First-principles data

Li2TaNbSe6 (No. 146)
functional: MACE-MPA-0 (machine-learned potential)
enthalpy of formation: -0.73 eV atom⁻¹

Ta4WV (No. 123)
functional: HSE06
DOS within ~0.2 eV of EF: 0.925 states/eV per atom

NaMoGa2F6 (No. 225)
functional: r2SCAN+rVV10
largest atomic spin magnetic moment: 1.934 μB

LaPdZnGe2 (No. 119), biaxially strained by -2% in the (110) plane
functional: PBEsol
computed band gap: 0.00 eV